DFT results

According to RPBE//r2SCAN+rVV10, the etch step (*O)3SiF + HCl(g) + H2O(g) → (*O)2SiClF + *OH + H2O(g) (HCl breaking the Si-O back bond, with H2O as the proton's relay) on amorphous SiO2 with 4.1 OH per nm² (at the Si that starts bonded to F at 1.58, O at 1.60, O at 1.61 and O at 1.63 Å, whose 1.63 Å bond breaks, 1.45 nm² cell) (remark: r2SCAN+rVV10 missed its lab check on barriers; a lower path may exist; one patch of a glass that a learned potential made; one site of one small amorphous model; the reference surface relaxed to a lower form; the surface is metastable, as it has a lower form) has an energy barrier from the adsorbed reactants to the transition state of 1.09 eV, a transition state energy ETS referenced to the free reactants of 0.96 eV, a reverse barrier from the adsorbed products of 1.93 eV and a maximum energy increase from any state to any later state along the reaction path, counting desorption of 1.21 eV.
At the HSE06-D3(BJ)//r2SCAN+rVV10 level, the reaction H* + H* → H2(g) (recombinative desorption; both atoms leave one Ge atom) with both atoms from the first of two neighbouring top atoms that aren't dimerised (GeH-H and GeH-H) on Si(001)-(2×1)-H surface (2.36 nm² cell) (remark: r2SCAN+rVV10 missed its lab check on barriers) shows a forward activation energy of 1.73 eV and a reverse barrier from the adsorbed products of 0.63 eV.
At the optB88-vdW//r2SCAN+rVV10 level, the reaction Mo(C6H6)2 → Mo(C6H6)* + C6H6 at a full inhibitor layer of acetylacetone (enol) (bound by Hacac + OH* → C5H7O2* + H2O; 3.6 per nm²) on amorphous Al2O3 surface with an OH density of 7.2 nm⁻² (1.11 nm² cell) (remark: not checked against measurements; a higher saddle may lie on the way; from a constrained structure, not a true saddle; one patch of a glass that a learned potential made; the slab has a lower form) shows an Ea from the adsorbed state of 4.48 eV.
According to RPBE//r2SCAN+rVV10, the reaction H* + H* → H2(g) (recombinative desorption) with one atom from each of two neighbouring top atoms that aren't dimerised (GeH-H and GeH-H) on H-covered Si(001)-2×1, with its top layer of Ge (2.36 nm² cell) (remark: r2SCAN+rVV10 missed its lab check on barriers; a lower path may exist) has a forward activation energy of 1.93 eV and a reverse barrier from the adsorbed products of 2.27 eV.